Simulation summary

* hexagonal Ta₂N [P3̄1m]: the Boltzmann equation for a metal (r2SCAN, scaled by Ziman's formula, with PBEsol's spin-orbit correction) Ziman resistivity ρ_e-ph at T = 77 K (r²SCAN plus SOC correction, if any) 5.38 μΩ-cm
* Zr₅CuSb₃ [P6₃/mcm]: the Boltzmann equation for a metal (r2SCAN, scaled by Ziman's formula, with PBEsol's spin-orbit correction) Ziman resistivity ρ_e-ph at T = 77 K (r²SCAN plus SOC correction, if any) 7.47 μΩ-cm
* SrZnIn₂Sn [I4mm]: the Boltzmann equation for a metal (r2SCAN, scaled by Ziman's formula, with PBEsol's spin-orbit correction) Ziman resistivity ρ_e-ph at T = 77 K (r²SCAN plus SOC correction, if any) 7.78 μΩ-cm
* Ba2Ta5O9 [P4/mmm]: the Boltzmann equation for a metal (r2SCAN, scaled by Ziman's formula, with PBEsol's spin-orbit correction) Ziman resistivity ρ_e-ph at T = 77 K (r²SCAN plus SOC correction, if any) 2.24 μΩ-cm
* Zr₂WSi₂ [P4/mbm]: the Boltzmann equation for a metal (r2SCAN, scaled by Ziman's formula, with PBEsol's spin-orbit correction) Ziman resistivity ρ_e-ph at T = 77 K (r²SCAN plus SOC correction, if any) 7.87 μΩ-cm
* CuSbSe [Pmn2₁]: the Boltzmann equation for a metal (r2SCAN, scaled by Ziman's formula, with PBEsol's spin-orbit correction) Ziman resistivity ρ_e-ph at T = 77 K (r²SCAN plus SOC correction, if any) 11.17 μΩ-cm
* Ba₃LaAu₄ [P4/mmm]: the Boltzmann equation for a metal (r2SCAN, scaled by Ziman's formula, with PBEsol's spin-orbit correction) Ziman resistivity ρ_e-ph at T = 77 K (r²SCAN plus SOC correction, if any) 10.24 μΩ-cm
* Hf₂MoIn [P4/mmm]: the Boltzmann equation for a metal (r2SCAN, scaled by Ziman's formula, with PBEsol's spin-orbit correction) Ziman resistivity ρ_e-ph at T = 77 K (r²SCAN plus SOC correction, if any) 5.62 μΩ-cm
* TiTaN [P4/nmm], spin-orbit: if heavy: the Boltzmann equation for a metal (r2SCAN, scaled by Ziman's formula, with PBEsol's spin-orbit correction) Ziman resistivity ρ_e-ph at T = 77 K (r²SCAN plus SOC correction, if any) 4.72 μΩ-cm
* Hf4NbN4 [I4/m]: the Boltzmann equation for a metal (r2SCAN, scaled by Ziman's formula, with PBEsol's spin-orbit correction) Ziman resistivity ρ_e-ph at T = 77 K (r²SCAN plus SOC correction, if any) 4.70 μΩ-cm
* Sc₆Sb₅Se [C2/m]: the Boltzmann equation for a metal (r2SCAN, scaled by Ziman's formula, with PBEsol's spin-orbit correction) Ziman resistivity ρ_e-ph at T = 77 K (r²SCAN plus SOC correction, if any) 2.73 μΩ-cm
* α-Ta₂C: the Boltzmann equation for a metal (r2SCAN, scaled by Ziman's formula, with PBEsol's spin-orbit correction) Ziman resistivity ρ_e-ph at T = 77 K (r²SCAN plus SOC correction, if any) 3.45 μΩ-cm